r²SCAN+rVV10 gives a C atom (bonded to 3 H and C; one of 6 alike) of intact adsorbed W(NtBu)2(NMe2)2 on adsorbate-free Cu(111) (adsorbed at an areal density of 0.67/nm²) an internuclear distance of the carbon-hydrogen bond of 1.09 Å, a d_C-C of 1.53 Å and a Δz above the uppermost heavy atom of the adsorbate-free surface of 4.9 Å.
HISS predicts that O interstitial near the amorphous HfO2/amorphous InGaZnO4 interface (3.2 Å into the amorphous HfO2 from interface 2, bonded to 1 Hf + 1 O at charge +2, bonded to 1 Ga + 2 In + 1 Zn at charge -2, Fermi level at the VBM of amorphous InGaZnO4, against O2 molecules) (remark: one site in one model; the defect moves or rebonds away from this site; not converged with the cell's size; its depth differs with its charge; not checked against measurements) has an E_form(q = -2) of 5.41 eV.
DFT-r2SCAN predicts that an interstitial N atom in Au (Fm-3m) (energetically preferred site, N with 4 neighboring Au) has a ħω_min of the three N normal modes (frozen host) of 60 meV, an energy quantum of the second-highest of the three localised nitrogen vibrations with the host held fixed of 60 meV and a highest vibrational mode energy ħω of N (host atoms fixed) of 60 meV.
r²SCAN+rVV10 predicts that (001)-oriented polar orthorhombic Hf0.5Zr0.5O2 (space group Pca2_1) between short-circuited tantalum-terminated TaN(111) electrodes (8 cation planes thick, ordered alloy, rock-salt TaN strained to fit the film, abrupt single-domain model, polarization counted from cubic fluorite, with 1/2 H added for each outermost cation at its top interface, polarized away from the top interface, at the interface that the polarization points away from) (remark: not checked against measurements) has an interfacial Hf–Ta contact density (Hf in the film, Ta in the electrode) of 12.6 per nm², a min. contact length (film Hf to electrode Ta) of 3.03 Å, a mean contact distance d(Hf_film–Ta_electrode) of 3.45 Å, an interfacial Zr–Ta contact density (Zr in the film, Ta in the electrode) of 13.9 per nm², a min. contact length (film Zr to electrode Ta) of 3.05 Å and a mean contact distance d(Zr_film–Ta_electrode) of 3.58 Å.
r²SCAN on HSE06 geometries predicts that the Ga–Ag complex (Ga_Zn–Ag_Zn) in wurtzite ZnO (charge +1, spin 1/2, about C1 symmetry, nucleus: Zn with 4 O at 1.96 to 1.99 Å, 3.07 Å from the atom with the most spin) has a quadrupole coupling constant of ⁶⁷Zn of -6.67 MHz and a site spin magnetisation (Voronoi-cell integration) of 0.008 electrons.
DFT-r2SCAN gives AlTi (P4/mmm) (L1_0 structure, deformed only along the normal to (100), lattice in the plane held) (remark: not checked against measurements; run without spin, though a magnetic state lies lower at the highest stress; approximate; only a few wavevectors were tested) a critical true stress σc (phonon instability occurs first) of 24.0 GPa and a nominal tensile strain at the onset of instability of 20.4 %.
r²SCAN ΔSCF on r²SCAN+rVV10 geometries gives an F atom (bonded to 3 W of the surface) of reacted MoF6 (split into F5Mo (on O and W) and F (on W)) on W(110) with one threefold-site O atom per two top-layer W atoms (2×1 periodicity) (adsorbed at an areal density of 0.88/nm²) (remark: not checked against measurements; other products may be lower) a BE(F 1s) + Φ(adsorbate-free surface) − BE(F 1s, F bonded to Mo in MoF6 gas) of -3.30 eV, a F 1s BE shift, initial-state part (adsorbate-free surface WF added, reference: F bonded to Mo in gas-phase MoF6) of -0.40 eV and a F 1s BE shift due to final-state effects, referenced to F bound to Mo in MoF6 vapor (WF of the adsorbate-free surface added to the BE) of -2.90 eV.
r²SCAN molecular dynamics predicts that the recoil ejection of H from the surface of GaN(0001), with H on three in four of the top Ga atoms (individual trajectory of hydrogen recoiling perpendicularly outward from the very top of the slab, initial kinetic energy 3.63 eV, 1 H–Ga bond to the surface, 0 K, 1.05 nm² cell) has a potential energy gain after 2.15 fs of 1.04 eV, a potential energy gain after 4.93 fs of 2.37 eV, a potential energy gain after 9.04 fs of 3.06 eV and a potential energy gain after 13.83 fs of 3.31 eV.
r²SCAN+rVV10 gives the reaction H* → H(g) (desorption of a radical) at a surface In atom on otherwise bare InP(111)A-(2 × 2) surface (adjacent to a bare phosphorus site, in-plane cell area 1.80 nm²) a H–In bond length before bond breaking of 1.74 Å.
rev-vdW-DF2 predicts that the band of the Hf-O stretch of OH bonded to two Hf (mixed with the antisymmetric Hf-O stretch of O bonded to four Hf; antisymmetric Hf-O stretch of O bonded to C and two Hf; one mode per cell) at the reacting site after the step O-H* + Hf(OMe)4 → O-Hf(OMe)3* + MeOH on hydroxylated monoclinic HfO2(-111), with 2.3 terminal OH and 2.3 bridging OH per nm² (1.3 nm² cell) (remark: such values missed their lab check in r2SCAN+rVV10; the product may have lower forms; less sure, as it couples to atoms that were held) has a harmonic frequency ω of 493 cm-1.
DFT-r2SCAN gives Mg on Si's site in 3C-SiC (F-43m) (net spin 2 μB at charge 0 and 1 μB at charge -1) (remark: such values missed their lab check) an emission FWHM at 0 K for electron capture in charge state 0 of 0.27 eV and a spectral width of the emission at T = 0 K (h⁺ capture, initial q = -1) of 0.27 eV.
HSE06 + one-dimensional multiphonon theory predicts that a Se atom occupying an O lattice site in cubic In2O3 (M_tot = 0 μ_B at q = +2, M_tot = 1 μ_B at q = +1) (remark: one charge is never the lowest (negative U); from an extrapolated curve; other routes probably dominate; such values missed their lab check badly, and real capture can be far faster) has a direct non-radiative multiphonon capture cross-section for electrons at room temperature, defect initially in charge state +2 of 4e-19 cm², a direct non-radiative multiphonon capture cross-section for electrons at 150 K, defect initially in charge state +2 of 9.5e-21 cm², a direct non-radiative multiphonon capture cross-section for electrons at 450 K, defect initially in charge state +2 of 1.8e-18 cm², a nonradiative electron capture coefficient at room temperature, direct multiphonon emission, for a center initially in charge state +2 of 1e-11 cm³/s and an Eσ for electron capture near 300 K, initial charge state q = +2 of 0.12 eV.
DFT-r2SCAN gives an O atom (bonded to 2 In and 2 Ga; 3.68 Å from the defect) at interstitial H (charge -1; as a hydroxyl; nearest metals Ga at 2.4 Å, Ga at 2.5 Å, Ga at 2.7 Å, Ga at 2.8 Å and In at 3.2 Å) in a-InGaO (In:Ga = 1:2) (remark: not checked against measurements; a learned potential made the glass; it may ionize in a larger cell; metals trap two of the electrons, and in HSE06 such forms are almost never as stable as charge +1; without the cell's charged background, about 0.2 eV higher per unit of positive charge; with the core hole its sign may differ) an O 1s XPS binding energy shift (initial-state approximation) referenced to the mean of all O sites in the defect-free film of 0.09 eV and a defect-induced initial-state shift in the O 1s binding energy of the same atom of 0.10 eV.
binary-encounter-Bethe (BEB) theory on G0W0 levels//ωB97X-D3(BJ) gives gaseous SnMe2(NH2) (name: amidodimethyltin) (remark: not checked against measurements) a total electron-impact ionization cross section at 8 eV of 0.114 Å², a total electron-impact ionization cross section at 10 eV of 0.508 Å², a total electron-impact ionization cross section at 12 eV of 1.37 Å², a total electron-impact ionization cross section at 15 eV of 3.00 Å², a total electron-impact ionization cross section at 20 eV of 6.36 Å² and a total electron-impact ionization cross section at 30 eV of 10.7 Å².
G0W0@ωB97X-D3(BJ)//ωB97X-D3(BJ) predicts that gaseous AlMe2(OAc) (name: (acetato)dimethylaluminium) (remark: not checked against measurements) has a negative of the energy of occupied level 2 relative to vacuum, counted from the highest, degenerate levels grouped of 11.3 eV, a negative of the energy of occupied level 3 relative to vacuum, counted from the highest, degenerate levels grouped of 12.1 eV, a negative of the energy of occupied level 4 relative to vacuum, counted from the highest, degenerate levels grouped of 13.5 eV, a negative of the energy of occupied level 5 relative to vacuum, counted from the highest, degenerate levels grouped of 13.7 eV, a negative of the energy of occupied level 6 relative to vacuum, counted from the highest, degenerate levels grouped of 13.8 eV and a negative of the energy of occupied level 7 relative to vacuum, counted from the highest, degenerate levels grouped of 14.6 eV.
r²SCAN-D4/SMD//B3LYP-D4 gives Hf-O bond scission by aqueous HF2⁻ in Hf(OSiH3)2(OH)-OSiH3 (a model cluster for Hf silicate) (extra explicit waters: 3, etchant: 1 M, path: new group binds to the metal first) (remark: this method missed its lab check; the metal has fewer neighbors than in many solids, so may react far more easily than its film; the metal may hold too few waters; ωB97M-V's barriers on metals are below measured ones; forms with a further bridge, which can be much lower, were left out) a maximum Gibbs energy rise from the reactants or any minimum to a later transition state at 25 °C of 59.1 kJ mol⁻¹ and a log₁₀(k_TST/s⁻¹) per bond (25 °C, [etchant] = 1 M) of 2.4.
PBE0-D3(BJ)//ωB97X-D3(BJ) gives the gas-phase dissociative ionization e⁻ + Hf(iPr)(NMe2)3 → Hf(NMe2)3⁺ + iPr + 2 e⁻ (remark: not checked against measurements) a 0 K thermochemical limit for the reaction of 8.14 eV.
r²SCAN+rVV10 gives the reaction O-H* + MgCp2 → O-Mg(C5H5)* + CpH (first ligand exchange) on amorphous SiO2 with 4.1 × 10¹⁴ OH groups/cm² (simulation cell of area 1.45 nm²) (remark: one patch of a glass that a learned potential made; the reference surface relaxed to a lower form) a position of the slab's highest filled level on the vacuum scale prior to the reaction step of -7.91 eV, a pre-reaction slab LUMO (vs. vacuum) of -1.75 eV, a change in outward dipole moment per cell from the initial surface to the transition state of 0.03 e Å and a net charge on the reacting H atom from Hirshfeld population analysis of the transition state of 0.08 e.
DD-RSH-CAM gives Nb on Y's site in rhombohedral YOF (R-3m) a shortest Nb–O bond length, q = +2 of 1.86 Å, a displacement of Nb from the lattice site in charge state +2 of 0.22 Å, a shortest Nb–O bond length, q = +1 of 1.93 Å, a displacement of Nb from the lattice site in charge state +1 of 0.18 Å, a shortest Nb–O bond length, q = 0 of 2.17 Å and a displacement of Nb from the lattice site in charge state 0 of 0.03 Å.
DFT-r2SCAN gives the F–Hf complex (F_i–Hf_In) in ZnGaInO4 (P2/m) (cation-ordered model, 6-fold O-coordinated In site, mean neighbour distance 2.19 Å, spin moment 0 μB at charge +2 and 1 μB at charge +1) (remark: the same atoms are lower as another defect; a lower electronic state was found; one charge would lose its carrier to a band; one vibration describes it poorly; such barriers missed their lab check, and real ones can be far lower) a classical hole-capture energy barrier from the crossing of the configuration-coordinate curves, initial charge +1 of 1.13 eV.
PBEsol ΔSCF on r²SCAN+rVV10 geometries gives an N atom (in N2, which has no bond to the surface; bonded to N; one of 2 alike) of reacted N2O (split into N2 (with no bond to the surface) and O (on Si)) on uncovered (100) face of Si0.5Ge0.5, reconstructed into asymmetric dimers with primitive (2×2) periodicity (adsorbed at an areal density of 0.82/nm²) (remark: not checked against measurements; one random arrangement of the alloy; other products may be lower; less sure, as electrons probably drifted into a level that the hole pulls down; a charge-transfer final state, so the main line may lie higher) a N 1s core-electron binding energy shift (ΔCEBE) relative to N bound to N in an isolated N2O molecule of -2.75 eV.
DFT-r2SCAN gives an O atom (bonded to 1 In and 3 Zn; 3.80 Å from the defect) at an O vacancy holding one H (charge +1; as H on metal; the missing O was bonded to 3 In and 1 Zn; nearest metals In at 2.0 Å, In at 2.3 Å, Zn at 2.6 Å, In at 2.7 Å and In at 3.6 Å) in a-InZnO (In:Zn = 1:3) (remark: such values missed their lab check; a learned potential made the glass) a ¹⁷O quadrupolar coupling constant C_Q of 3.62 MHz and an EFG asymmetry parameter η of 0.88.
PBE0-D3(BJ)//ωB97X-D3(BJ) gives vapor-phase Cr(C2H4)(CO)4 splitting into neutral Cr(C2H4)(CO)3 and CO fragments (remark: not checked against measurements) a dissociation energy at 0 K of 1.81 eV.
DFT-r2SCAN gives a near-interface interstitial H atom in the Al2SiO5-on-GaN(0001) stack (in a-Al2SiO5, 5.0 Å from interface 1 with the Ga face (0001) of GaN, relaxed with 1 O bond(s) at charge +1 and 1 Si bond(s) at charge -1) (remark: one site in one model; one charge is only metastable; the H stays a proton, with its electrons on the stack's own atoms; the same calculation in HSE06 missed its lab check) a thermodynamic charge transition level ε(+1/0) referenced to the GaN valence band maximum of 4.58 eV.
DD-PBE0 on HSE06 geometries gives Au on Si's site next to interstitial Fe in diamond cubic Si (Fd-3m) (charge +1, spin 1, about Cs symmetry, nucleus: Si with 4 Si at 2.35 to 2.41 Å and 1 Fe at 2.66 Å, 2.66 Å from the atom with the most spin) (remark: may be spin-contaminated; the isotropic part lacks core polarization) a ²⁹Si Fermi contact term of -5.70 MHz and an axial spin-dipolar term b of the ²⁹Si A-tensor (A∥ = a_iso + 2b) of -1.83 MHz.
rev-vdW-DF2 gives the reaction Co(iPr-amd)2* → Co(CH3CH(CH3)NC(CH3)NC(CH3)CH3)(iPr-amd)* + H* on Co/Si-terminated CoSi(100) precovered with 10.2 H per nm² (1.56 nm² cell, iPr-amd: N,N'-diisopropylacetamidinate) (remark: this method missed its lab check on clean surfaces' barriers; the barrier may be far too high, as the path may not begin at the reactant's lowest pose) a transition-state energy referenced to the vapour-phase reactant of -1.46 eV and a change in transition-state energy from the clean surface, with both energies relative to the gas of 2.11 eV.
a mean-field microkinetic model on optB88-vdW//rev-vdW-DF2 (worse than guessing on published processes) gives Mo thermal ALD on Mo(111) (precursor: Mo(allyl)Cp(CO)2, reactant: N2H4) (doses: 10 Pa for 2 s then 100 Pa for 10 s, with 5 s purges) (remark: this model missed its lab check; the precursor already loosens a ligand as it lands; the model has no sink for the precursor's carbon, so any that stays limits growth; saturation is unsure, as dense layers rebuild the surface; no growth of Mo, with solid MoN favoured; that may be false, as this functional puts deposition too far uphill) a net number of Mo atoms deposited per unit area per cycle at 100 °C of 0.00 atoms/nm².
DFT-r2SCAN gives Ga diffusion via vacancies in TiC (Fm-3m) (on the C sublattice, in a pair with one C vacancy) (remark: not checked against measurements) a binding energy of the solute–vacancy pair (positive values mean binding) of 0.07 eV.
PW6B95-D3(BJ)//ωB97X-D3(BJ) gives the bimolecular gas-phase exchange SiH(OCH3)3 + SiH4 → SiH2(OCH3)2 + SiH3OCH3 (remark: not checked against measurements) a ΔH_rxn at 298 K of 35.4 kJ mol⁻¹.
ωB97M-V//ωB97X-D3(BJ) gives the gas-phase dissociation SiF3(iPr-amd)⁺ → SiF2(iPr-amd) + F⁺ (iPr-amd: N,N'-diisopropylacetamidinato) (remark: not checked against measurements) a dissociation energy at 0 K of 16.17 eV.
rev-vdW-DF2 gives the reaction HCOOH* → HCOO* + H* on Rh(211) precovered with 2.8 CH2CHCH2 per nm² (1.07 nm² cell) (remark: this method missed its lab check on clean surfaces' barriers) an Ea from the adsorbed reactant of 0.26 eV, a reverse Ea relative to isolated adsorbed products of 1.08 eV and a change in transition-state energy from the clean surface, with both energies relative to the gas of 0.30 eV.
TASK on r²SCAN geometries gives α-Ga2O3 (R-3c) with Zr/(Zr+Ga) = 3.12% (1.3×10²¹ cm⁻³) (periodic charge-neutral doping, pristine r2SCAN lattice constants, SOC not included) (remark: not checked against measurements) a valence-band shift ΔEv relative to the undoped crystal, aligned at the host cores of -0.067 eV, a spectral weight PKm(k) of the valence band edge state of 96 %, a Zr contribution to the valence band maximum of 0.1 %, a shift of the conduction band minimum on doping, referenced to the host atomic cores of 0.042 eV, a fraction of spectral weight preserved at the conduction band edge of 97 % and an atom-projected weight of Zr at the conduction band edge EC of 0.4 %.